compound; system; theory; remark; result
p(2×2) asymmetric-dimer phase of bare Si(100); "band of the C-C stretch of CH3 bonded to C (mixed with the rock of CH3 bonded to C; the highest in wavenumber of 3 such; 3 modes per cell) at the reacting site after the step Hf(NEtMe)4 → Hf(NEtMe)3* + NEtMe*, in-plane cell area of 1.2 nm²"; rev-vdW-DF2; "not checked against measurements; the product may have lower forms"; infrared intensity I⊥ (per cell, field perpendicular to the surface plane) 5.9 km/mol
monoclinic HfO2(001) surface after amination, with 3.8 bridging NH2 per nm² and 3.8 bridging OH per nm²; band of the antisymmetric N-H stretch of weakly hydrogen-bonded NH2 bonded to two Hf (one mode per cell) at the reacting site after the step N-H* + MoO2Cl2 → N-MoO2Cl* + HCl, in-plane cell area of 1.1 nm²; GGA-PBEsol; "not checked against measurements; the product may have lower forms; rough, from few k-points"; per-cell infrared absorption intensity summed over x and y in the surface plane 38 km/mol
α-cristobalite SiO2(101) with 4.9 single silanols per nm²; band of the symmetric Ru-C stretch of CH bonded to two C and Ru (one mode per cell) at the reacting site before the step O-Ru(C5H5)* + H2O → O-Ru(OH)* + CpH (earlier: RuCp2 binds at O-H and loses Cp as CpH), 1.6 nm² cell; rev-vdW-DF2; "not checked against measurements; less sure, as it couples to atoms that were held"; infrared intensity I⊥ (per cell, field perpendicular to the surface plane) 6.9 km/mol
amorphous InGaZnO4 with 6.9 OH per nm²; band of the O-H stretch of hydrogen-bonded OH bonded to Ga and In (one mode per cell) at the reacting site after the step O-H* + AlMe3 → O-AlMe2* + CH4, 1.2 nm² cell; r²SCAN+rVV10; "not checked against measurements; one small patch, and a learned potential made the glass; the product may have lower forms"; infrared intensity I⊥ (per cell, field perpendicular to the surface plane) 9.8 km/mol
hydroxylated bixbyite Y2O3(111), with 3.1 bridging OH per nm²; "band of the antisymmetric Si-C stretch of CH3 bonded to Si (mixed with the rock of CH3 bonded to Si; 2 modes per cell) at the reacting site after the step O-H* + SiMe3(NMe2) → O-SiMe3* + HNMe2, 1.9 nm² cell"; GGA-PBEsol; "not checked against measurements; the product may have lower forms"; infrared intensity I⊥ (per cell, field perpendicular to the surface plane) 0.2 km/mol
amorphous Si3N4 slab bearing 4.3 NH2 and 4.3 NH per square nanometer of surface; band of the symmetric N-H stretch of weakly hydrogen-bonded NH2 bonded to Si (one mode per cell) at the reacting site after the step N-H* + Hf(NMe2)4 → N-Hf(NMe2)3* + HNMe2, in-plane cell area of 1.2 nm²; r²SCAN+rVV10; "not checked against measurements; one small patch, and a learned potential made the glass; the product may have lower forms"; infrared intensity I⊥ (per cell, field perpendicular to the surface plane) 1.4 km/mol
bare Ru(0001); "band of the bend of CH bonded to two C and Ru (mixed with the C-C stretch of CH bonded to two C and Ru; C-C stretch of CH bonded to two C; the 4th highest in wavenumber of 6 such; 2 modes per cell) at the reacting site before the step C5H5* + H* → CpH (earlier: CpH dissociates at a bond to H), 1.0 nm² cell"; r²SCAN+rVV10; not checked against measurements; infrared intensity I⊥ (per cell, field perpendicular to the surface plane) 0.0 km/mol
diamond C(111):H surface (one H per top-layer C); "band of the rock of CH3 bonded to N (the highest in wavenumber of 4 such; 3 modes per cell) at the reacting site after the step C-H* + Hf(NMe2)4 → C-Hf(NMe2)3* + HNMe2, in-plane cell area of 0.9 nm²"; GGA-PBEsol; "not checked against measurements; the product may have lower forms"; infrared intensity I⊥ (per cell, field perpendicular to the surface plane) 13 km/mol
clean Mo(110); "band of the bend of OH bonded to three Mo (the lower in wavenumber of 2 such; one mode per cell) at the reacting site after the step H2O → OH* + H* (H2O dissociates at a bond to H), in-plane cell area of 1.1 nm²"; r²SCAN+rVV10; "not checked against measurements; the product may have lower forms"; infrared intensity I⊥ (per cell, field perpendicular to the surface plane) 0.4 km/mol
(2×1)-reconstructed Ge(100) surface with each dimer capped by one OH and one H and all OH on the same side of the row; "band of the Hf-O stretch of OH bonded to Ge and Hf (mixed with the antisymmetric Hf-Cl stretch of Cl bonded to Hf; one mode per cell) at the reacting site after the step O-H* + HfCl4 → O-HfCl3* + HCl, in-plane cell area of 1.3 nm²"; rev-vdW-DF2; "not checked against measurements; the product may have lower forms"; infrared intensity I⊥ (per cell, field perpendicular to the surface plane) 3.0 km/mol
hydroxylated α-Al2O3(0001), with 15.3 bridging OH per nm²; "band of the bend of OH bonded to two Al and Ru (the 3rd highest in wavenumber of 3 such; 2 modes per cell) at the reacting site after the step O-H* + Ru(EtCp)2 → O-Ru(EtCp)* + EtCpH, 1.4 nm² cell"; rev-vdW-DF2; "not checked against measurements; the product may have lower forms"; infrared intensity I⊥ (per cell, field perpendicular to the surface plane) 38 km/mol
bare Ir(111); "band of the skeletal bend at CH bonded to two C, Ir and Pt (the higher in wavenumber of 2 such; one mode per cell) at the reacting site after the step Pt(MeCp)Me3 → C9H15Pt* + H* (Pt(MeCp)Me3 dissociates at a C-H bond of the ring's methyl), 1.0 nm² cell"; GGA-PBEsol; "not checked against measurements; the product may have lower forms"; infrared intensity I⊥ (per cell, field perpendicular to the surface plane) 1.3 km/mol
clean Rh(111); band of the bend of SiH bonded to three Rh (2 modes per cell) at the reacting site before the step SiH3* → SiH2* + H* (earlier: SiH4 dissociates at its bond to H), in-plane cell area of 1.0 nm²; rev-vdW-DF2; "not checked against measurements; two H had left the Si atom beforehand, which the equation doesn't show"; infrared intensity I⊥ (per cell, field perpendicular to the surface plane) 0.0 km/mol
H-terminated Si0.5Ge0.5(100)-(2×1) (one H per dimer atom); band of the Si-H stretch of SiH bonded to two Ge and Si (one mode per cell) at the reacting site before the step Si-H* + MoO2Cl2 → Si-MoO2Cl* + HCl, in-plane cell area of 1.2 nm²; r²SCAN+rVV10; "not checked against measurements; one random arrangement of the alloy"; infrared intensity I⊥ (per cell, field perpendicular to the surface plane) 19 km/mol
GaAs(110), with one OH on each top Ga and one H on each top As; band of the O-H stretch of weakly hydrogen-bonded OH bonded to Ga (one mode per cell) at the reacting site after the step O-H* + MoO2Cl2 → O-MoO2Cl* + HCl, 1.4 nm² cell; r²SCAN+rVV10; "not checked against measurements; the product may have lower forms"; infrared intensity I⊥ (per cell, field perpendicular to the surface plane) 4.3 km/mol